Hf2RuZn in P4/mmm
functional: HSE06
density of states within about 0.2 eV of the Fermi level: 0.181 states/eV per atom
mean Fermi velocity: 5.157 10⁵ m/s

I2NbO in C2
functional: rVV10
highest zone-centre vibration of the computed cell: 384.8 cm⁻¹

Sr4PtPd in C2/m, on the lattice of Ba4PtPd
functional: PBEsol
mean distance to the nearest neighbour: 3.016 Å
mean distance from the Sr site to its 3 nearest neighbours: 3.036 Å

La3OSn in Pm-3m
functional: LDA
density of states within about 0.2 eV of the Fermi level: 0.891 states/eV per atom
shear modulus (Hill average): 35.77 GPa
Young's modulus (Hill average): 93.54 GPa
elastic constant C11: 136.7 GPa
elastic constant C12: 53.15 GPa
elastic constant C44: 32.26 GPa

Ba3GeN in Pm-3m
functional: HISS
density of states within about 0.2 eV of the Fermi level: 1.225 states/eV per atom

NRuTa2 in P-6m2
functional: HSEsol
lowest optical phonon at the zone centre (negative if imaginary): -149.3 cm⁻¹

BeHgMg2Te6Zn2 in C2
functional: SCAN+rVV10
volume: 29.5 Å³/atom

AsFe2PSr in I4mm
functional: r2SCAN
formation energy: -0.58 eV/atom